We ran MACE-MPA-0 (machine-learned potential) on neutral copper at an interstitial site in NiLuP (F$\bar{4}$3m, No. 216) (24-atom supercell, referenced to the pure elements) and found that its formation energy is 1.8 eV. We ran LDA on a neutral germanium-site vacancy in Pt$_2$Ti$_2$GeSi (R3m, No. 160) (24-atom supercell, referenced to the pure elements) (remark: doubtful: it includes the strain energy of another functional's geometry) and found that its formation energy is 4.3 eV. When a neutral As vacancy in CuAu-I ordered InGaAs2 (P-4m2) (32-atom cell, from the pure elements) is calculated with revPBE (remark: doubtful: it includes the strain energy of another functional's geometry), the formation energy is 2.1 eV. When a neutral tin-site vacancy (site 2 of 3) in ZnSn$_3$O$_4$ (P$\bar{1}$, No. 2) (32-atom supercell, referenced to the pure elements) is calculated with PBE+D3(BJ), the formation energy is 2.4 eV.